Simulation summary

- monoclinic hafnium(IV) oxide, H interstitial defect complexed with a N interstitial defect, charge -1, spin 1/2, about C1 symmetry, nucleus: O with 3 Hf at 2.03 to 2.06 Å, 4.36 Å from the atom with the most spin: r²SCAN on HSE06 geometries (remark: this charge is never the stable one) ¹⁷O quadrupolar coupling constant CQ -1.02 MHz, local spin population from Voronoi analysis 0.025 electrons
- alpha-quartz silicon(IV) oxide in No. 154, C substitutional on Si complexed with a Cu interstitial defect, charge +2, spin 1/2, about C1 symmetry, nucleus: O with 1 Si at 1.61 Å and 1 Cu at 1.80 Å, 1.8 Å from the atom with the most spin: DFT-HSE06 (remark: the sign means little, as η is near 1) ¹⁷O quadrupolar coupling constant CQ -4.51 MHz, quadrupole asymmetry parameter 0.98
- monoclinic zirconium(IV) oxide, Al substitutional on Zr, charge +1, spin 1, about C1 symmetry, nucleus: O with 1 Al at 1.98 Å and 3 Zr at 2.20 to 2.64 Å, 3.05 Å from the atom with the most spin: r²SCAN on HSE06 geometries (remark: a lower, rearranged state exists) ¹⁷O quadrupolar coupling constant CQ -1.72 MHz, local spin population from Voronoi analysis 0.098 electrons
- zircon-type hafnium(IV) silicate, oxygen–silicon divacancy, charge -3, spin 1/2, about Cs symmetry, nucleus: O with 1 Si at 1.60 Å and 2 Hf at 2.11 to 2.25 Å, 5.74 Å from the atom with the most spin: r²SCAN on HSE06 geometries ¹⁷O quadrupolar coupling constant CQ -2.59 MHz, local spin population from Voronoi analysis 0.008 electrons
- ordered Hf₀.₅Zr₀.₅O₂ in No. 7, hafnium–oxygen divacancy, polar orthorhombic phase, Hf and Zr in alternate (001) planes, charge -1, spin 1/2, on the O site with 2 Hf and 1 Zr at a mean 2.11 Å, about C1 symmetry, nucleus: O with 2 Zr at 2.04 to 2.15 Å and 1 Hf at 2.07 Å, 2.72 Å from the atom with the most spin: r²SCAN on HSE06 geometries (remark: this charge is never the stable one) ¹⁷O quadrupolar coupling constant CQ 1.92 MHz, local spin population from Voronoi analysis 0.019 electrons
- InGaZnO4 in P2/m, Rh on Ga's site, Ga and Zn ordered in rows, charge +1, spin 1/2, about Cs symmetry, nucleus: O with 1 Rh at 1.86 Å and 2 Zn at 2.06 Å, 1.86 Å from the atom with the most spin: r²SCAN on HSE06 geometries ¹⁷O quadrupolar coupling constant CQ -8.71 MHz, local spin population from Voronoi analysis 0.121 electrons
- α-aluminum(III) oxide, Si substitutional on Al complexed with a H interstitial defect, charge +1, spin 1/2, about C1 symmetry, nucleus: O with 1 Si at 1.84 Å, 3 Al at 1.91 to 2.01 Å and 1 H at 2.06 Å, 2.06 Å from the atom with the most spin: r²SCAN on HSE06 geometries (remark: this charge is never the stable one; the sign means little, as η is near 1) ¹⁷O quadrupolar coupling constant CQ 2.90 MHz